Simulation summary

compound; space group; functional; result
Rh1 Te3; C2/m, #12; r2SCAN+D4; formation energy -0.30 eV per atom
Ag3 Br4 Cu1; P-43m, #215; r2SCAN+rVV10; magnetic moment 0.00 μB per atom